{"compound": "GePtS2Se2", "space_group": "P3m1", "method": "optB88-vdW", "remark": "doubtful: it includes the strain energy of another functional's geometry", "formation energy from the elements [eV per atom]": -0.30}
{"compound": "NbOs₂Al", "space_group": "Fm3̄m", "method": "PBEsol", "formation energy from the elements [eV per atom]": -0.42}
{"compound": "Li₂AgSb", "space_group": "Fm3̄m", "method": "RPBE", "formation energy from the elements [eV per atom]": -0.42}
{"compound": "RuCuBC", "space_group": "Amm2", "method": "PET-OMat-S (machine-learned potential)", "formation energy from the elements [eV per atom]": 0.45}
{"compound": "SrAl₂TiO₆", "space_group": "I4̄2m", "method": "PBEsol", "formation energy from the elements [eV per atom]": -2.87}
{"compound": "In2Ga2SSe3", "system": "sheet", "method": "PBEsol", "formation energy from the elements [eV per atom]": -0.53}
{"compound": "K₂PbSnCl₆", "space_group": "P4/mmm", "method": "PBE+SOC", "remark": "doubtful: it includes the strain energy of another functional's geometry", "formation energy from the elements [eV per atom]": -1.49}
{"compound": "LiAg₂H₆", "space_group": "P321", "method": "PBEsol", "formation energy from the elements [eV per atom]": 0.22}
{"compound": "GaBPAs", "space_group": "R3m", "method": "r2SCAN", "formation energy from the elements [eV per atom]": -0.20}
{"compound": "VWN", "space_group": "Cm", "method": "r2SCAN", "formation energy from the elements [eV per atom]": -0.61}
{"compound": "RuCo₂NiSi₈", "space_group": "Cm", "method": "PBE", "remark": "doubtful: it includes the strain energy of another functional's geometry", "formation energy from the elements [eV per atom]": -0.34}
{"compound": "Fe₂OSe", "space_group": "P4/mmm", "method": "r2SCAN+rVV10", "remark": "not the ground state; doubtful", "formation energy from the elements [eV per atom]": -0.72}
{"compound": "Mn₆IrPtN₂", "space_group": "P4/mmm", "method": "PBE", "remark": "doubtful", "formation energy from the elements [eV per atom]": -0.33}
{"compound": "HfMoSi", "space_group": "P3m1", "method": "PET-OMAD-S (machine-learned potential)", "formation energy from the elements [eV per atom]": -0.09}
{"compound": "Ca4GeBr4", "space_group": "P-43m", "method": "PBEsol", "formation energy from the elements [eV per atom]": -1.42}
{"compound": "InAgO", "space_group": "P4/mmm", "method": "RPBE", "formation energy from the elements [eV per atom]": -0.23}
{"compound": "ZrTi₂VC₄", "space_group": "Pmmm", "method": "PET-MAD-S 1.6 (machine-learned potential)", "formation energy from the elements [eV per atom]": -0.88}
{"compound": "calomel (mercurous chloride)", "method": "LDA", "formation energy from the elements [eV per atom]": -0.68, "experimental value": "formation enthalpy = -265.22 kJ/mol for Hg2Cl2 (298 K)"}
{"compound": "ordered Si₀.₅Ge₂.₅P₄", "space_group": "Pm", "method": "revTPSS", "formation energy from the elements [eV per atom]": 0.21}
{"compound": "Ba₃Mn₂O₇", "space_group": "I4/mmm", "method": "PBE+U", "formation energy from the elements [eV per atom]": -2.53}
{"compound": "CsCdSb", "space_group": "P4/nmm", "method": "PET-OMAD-S (machine-learned potential)", "formation energy from the elements [eV per atom]": -0.42}
{"compound": "ordered InAs₀.₂₅Sb₀.₇₅", "space_group": "P3m1", "method": "PET-MAD-S 1.6 (machine-learned potential)", "formation energy from the elements [eV per atom]": -0.25}
{"compound": "RuCoNiGe₆", "space_group": "C2/c", "method": "LAK", "remark": "doubtful: it includes the strain energy of another functional's geometry", "formation energy from the elements [eV per atom]": 0.05}
{"compound": "TlAuO", "space_group": "Cmme", "method": "PBE", "remark": "doubtful: it includes the strain energy of another functional's geometry", "formation energy from the elements [eV per atom]": -0.25}